DFT results

DFT-r2SCAN gives an O atom (bonded to 2 In and 2 Zn; 3.31 Å from the defect) at an O vacancy holding one H (charge +1; as H on metal; the missing O was bonded to 1 Ga and 2 Zn; nearest metals Ga at 1.9 Å, Zn at 2.0 Å, Zn at 2.3 Å, In at 3.0 Å and Ga at 3.4 Å) in amorphous In-Ga-Zn-O (In:Ga:Zn = 5:1:3) (remark: such values missed their lab check; a learned potential made the glass) a ¹⁷O QCC (C_Q) of 1.65 MHz and an EFG asymmetry parameter η of 0.74.
LAK on r2SCAN geometries gives an O atom (bonded to 2 In, 1 Ga and 1 Zn; 3.90 Å from the defect) at an O vacancy (charge 0; the missing O was bonded to 2 Ga and 1 Zn; nearest metals Ga at 1.4 Å, Zn at 1.4 Å, Ga at 2.1 Å, Zn at 3.5 Å and Zn at 3.6 Å) in InGaZnO4 quenched into the amorphous state at 3 K ps⁻¹ (remark: such values missed their lab check; a learned potential made the glass) a ¹⁷O QCC (C_Q) of -2.32 MHz.
PW6B95-D3(BJ)//ωB97X-D3(BJ) predicts that the product complex of the gas-phase protolysis Cu(Me-amd) + HCOOH → Cu(HCOO) + HMe-amd (singlet; HMe-amd: N,N'-dimethylacetamidine, Me-amd: N,N'-dimethylacetamidinate) (remark: not checked against measurements) has a H_rel (298 K, separated reactants as zero) of -234.0 kJ mol⁻¹.
DFT-PBEsol predicts that (Ca, Hf)-codoped w-GaN with Ca on 8.33% and Hf on 8.33% of cation sites ((0001) thin film under 0% biaxial strain, one quasirandom Ga40Ca4Hf4N48 supercell) (remark: not checked against measurements) has an a of 3.266 Å and a c lattice parameter of 5.230 Å.
RPBE gives Ir/TiN(111) (Ti-terminated, clean), single adatom (remark: the same calculation in r2SCAN+rVV10 missed its lab check on barriers; the program warned about an electronic state; the slab's magnetism may be an artefact) a hopping diffusion barrier E_hop along the lowest-barrier direction of 0.300 eV.
detailed balance with unit sticking on r2SCAN+rVV10//rev-vdW-DF2 gives WBr3 adsorbed on Si-terminated tetragonal WSi2(112) (remark: the same calculation in rev-vdW-DF2 missed its lab check on binding energies) a log10 of the desorption rate constant in s⁻¹ at 200 °C of -41.2, a log10 of the desorption rate constant in s⁻¹ at 300 °C of -30.8 and a log10 of the desorption rate constant in s⁻¹ at 400 °C of -23.6.
r2SCAN+rVV10 predicts that a Si atom (in C3H9Si; bonded to 3 C, and to 3 Mo of the surface) of the adsorbed product of the step SiMe3(NMe2) → SiMe3* + NMe2* on uncovered (110) face of molybdenum (adsorption density 0.89 nm⁻²) (remark: the product may have lower forms) has a length of the shortest silicon–carbon bond of 1.90 Å, a d_max(Si–C) of 1.92 Å, a shortest adsorbate–surface Si–Mo distance of 2.63 Å, a maximum Si–Mo bond distance to the substrate of 2.77 Å and a height above the topmost non-hydrogen atom of the adsorbate-free surface of 2.2 Å.
r2SCAN+rVV10 predicts that monoclinic (P21/c) Hf0.25Zr0.75O2 (stress-free, one quasi-random Zr24Hf8O64 cell) (remark: not checked against measurements) has an isotropic aggregate bulk modulus, (K_V + K_R)/2 of 175 GPa and a polycrystalline shear modulus in the Hill approximation of 96 GPa.
r2SCAN+rVV10 gives tricarbonyl(cycloheptatriene)molybdenum adsorbed on a full inhibitor layer of (dimethylamino)trimethylsilane (bound by SiMe3(NMe2) + H* → SiC3H9* + C2H7N; 2.8 per nm²) on a-SiO2 slab with 4.1 surface OH per nm² (1.45 nm² periodic slab model) (remark: not checked against measurements; one patch of a glass that a learned potential made; the slab has a lower form) a molecular adsorption energy, E(surface + molecule) − E(surface) − E(molecule) of -0.62 eV.
PBE0-D3(BJ) gives the gas-phase reaction BiCl2(NCO) → BiCl2 + NCO a reactant Bi-N distance to the leaving group of 2.116 Å, a total WMBO to the leaving ligand of 0.73, a relaxed force constant of the dissociating bond of 225 N/m, a Q_Bader(L), L = leaving ligand, reactant geometry of -0.58 e and a ΔE_elec for dissociation into unrelaxed fragments of 315 kJ mol⁻¹.
PBE0-D3(BJ) on r2SCAN+rVV10 geometries gives the reaction Si-O + HF → Si-F + H-O of one molecule with one Si-O bond in a-SiOCN (11 at.% H, Si40O40N18C10H14 supercell) (for one representative 1.62 Å Si–O bond, attacked Si coordinated by 3 O and 1 N, leaving O by 2 Si, Si–O–Si angle 120°) (remark: not checked against measurements; the glass is a bond-switching model) a pre-reaction complex (PRC) formation energy from the free gas molecule and the empty glass host of -0.42 eV.
scalar-relativistic MP2 predicts that a free pair of neutral neon and chlorine atoms (pair energy minus the sum of the isolated-atom energies, lowest state found) (remark: not checked against measurements) has an interatomic potential at 1 Å of 37.01 eV, an interatomic potential at 1.1 Å of 25.10 eV, an interatomic potential at 1.2 Å of 17.71 eV, an interatomic potential at 1.3 Å of 12.74 eV, an interatomic potential at 1.4 Å of 9.125 eV and an interatomic potential at 1.5 Å of 6.443 eV.
PBEsol on HSE06 geometries gives substitutional Mg (Mg_Si) in Si (charge -1, spin 1/2, about C3v symmetry, nucleus: Si with 4 Si at 2.32 to 2.36 Å, 2.32 Å from the atom with the most spin, mean of 3 alike) (remark: rough, as it's sensitive to the k-mesh; the isotropic part lacks core polarization) a ²⁹Si a_iso of 3.29 MHz and an anisotropic ²⁹Si hyperfine constant b (A∥ = a + 2b) of -2.38 MHz.
DFT-PBEsol predicts that B substituted on the Si site in the B20 CoSi(001)/O-terminated low-quartz SiO2(0001) coincidence interface (1 solute per 1.54 nm², 8:7 surface unit cell match, twist angle 0°, SiO2 strain 2.9% and 1.8%) (remark: the same calculation in r2SCAN missed its lab check; an idealized interface, with no sites tried inside the SiO2; the partner has distorted; the host has moments that may be an artifact; the interface was relaxed in a higher electronic state; the conductor would break within itself first; the fracture surfaces are metastable; the bare oxygen-rich face may have a lower form) has a ΔW_sep per solute atom (Rice-Wang), solute on the CoSi fracture surface, negative for embrittlement of -0.39 eV.
r2SCAN ΔSCF on r2SCAN+rVV10 geometries gives a surface O atom (bonded to H and 2 La, and to Hf of the adsorbate; donating an H bond to O; 0.1 Å above the adsorbate-free surface's top heavy atom; one of 2 alike) beside the adsorbed product of the step O-H* + HfCl4 → O-HfCl3* + HCl on hydroxylated hexagonal La2O3(0001) (10.0 OH/nm²) (adsorption density 0.83 nm⁻²) (remark: its lab check passed, but had no case like this; one of several forms of this termination; the surface is metastable, as it has a lower form; the product may have lower forms; a little less sure, as it converged slowly) an O 1s binding energy (referenced to the vacuum level of the adsorbate-free surface, calibrated to one measured line) of 534.76 eV.
PBEsol ΔSCF on r2SCAN+rVV10 geometries predicts that a surface Hf atom (bonded to 7 O; 1.8 Å below the adsorbate-free surface's top heavy atom) beside reacted HCOOH (split into CHO2 (on Hf) and H (on O)) on hydroxylated monoclinic HfO2(-111), with 2.3 terminal OH and 2.3 bridging OH per nm² (coverage 0.76 per nm²) (remark: its lab check passed, but had no case like this; other products may be lower; less sure for a transition metal in a compound) has a ΔBE(Hf 4f7/2) vs. the substrate peak of 0.18 eV.
PBEsol ΔSCF on HSE06 geometries predicts that a Hf atom (bonded to 7 O at 1.99 to 2.62 Å; 0.3 Å into the amorphous HfO2 from the interface) in a stack of amorphous HfO2 on amorphous Al2O3 (remark: atoms' shifts narrowly missed their lab check; one small model of the interface; the frozen core made Hf's shifts 21% too large in test molecules) has a Hf 4f chemical shift from the average binding energy in the bulk-like region of the amorphous HfO2 of 0.56 eV, an initial-state Hf 4f core-level shift with respect to the average line position inside the a-HfO2 of 0.46 eV and a Hf 4f binding-energy shift due to final-state effects (reference: average line inside the amorphous HfO2 film) of 0.10 eV.
PBE0-D3(BJ)//ωB97X-D3(BJ) predicts that gas-phase SF5 fragmenting into SF4 and atomic fluorine (remark: not checked against measurements) has a bond dissociation energy at 0 K of 1.77 eV.
DFT-r2SCAN predicts that an O atom (bonded to 3 Ga; 2.80 Å from the defect) at interstitial H (charge +1; as a hydroxyl; nearest metals Ga at 2.3 Å, Ga at 2.6 Å, Ga at 2.7 Å, Ga at 2.8 Å and Ga at 2.9 Å) in amorphous Ga2O3 (remark: such values missed their lab check; a learned potential made the glass; includes a lasting rearrangement of the glass) has a ¹⁷O QCC (C_Q) of 6.35 MHz and an EFG asymmetry parameter η of 0.52.
ωB97M-V/C-PCM//B3LYP-D4 predicts that the aqueous cleavage of the Si-N bond of Si(OH)F2-NHSiH3 (a cluster model of silicon nitride) by HF (3 further explicit waters, etchant at 1 mol/L, associative path) (remark: this method missed its lab check; ωB97M-V's Si-N barriers are far below those from measured etch rates) has an effective activation Gibbs energy at 25 °C (maximum rise above the lowest preceding minimum, reactants included) of 41.5 kJ mol⁻¹ and a log10 of the pseudo-first-order Eyring rate constant per bond in s⁻¹ at 25 °C and 1 mol/L etchant of 5.5.
rev-vdW-DF2 predicts that Br/HfSi(210) (adatom, Si-terminated surface, b < c < a) has a shortest adsorbate-to-substrate Br–Hf bond distance of 2.53 Å.
r2SCAN+rVV10 predicts that a free-standing (110) film of 8 cation layers cut from polar orthorhombic (Pca21) ZrO2 (polar axis c, at +1.5% biaxial strain, bare) (remark: not checked against measurements) has an average bond length d_avg of surface O coordinated to 2 metal atoms of 2.01 Å, a mean Bader charge q_B of μ_2-O at the surface of -1.25 e, an average bond length d_avg of surface O coordinated to 3 metal atoms of 2.14 Å and a mean Bader charge q_B of μ_3-O at the surface of -1.32 e.
rev-vdW-DF2//r2SCAN+rVV10 gives the reaction Hf(NMe2)4 → C8H23HfN4* + H* (by C-H scission; Hf(NMe2)4 = tetrakis(dimethylamido)hafnium) at a full inhibitor layer of acetylacetone (enol) (bound by Hacac → C5H7O2* + ½ H2; 2.7 per nm²) on clean (0001) facet of Co (1.47 nm² periodic slab model) (remark: not checked against measurements; from a constrained structure, not a true saddle; the inhibitors move aside, over an unknown barrier) an apparent activation energy relative to the separated reactants of 1.09 eV and a surface reaction barrier starting from the adsorbed state of 1.71 eV.
r2SCAN-D4//PBE0-D3(BJ) predicts that the gas-phase reaction ZrH4 → ZrH3 + H (remark: not checked against measurements) has a ΔH_diss(298 K) of the bond of 295.1 kJ mol⁻¹.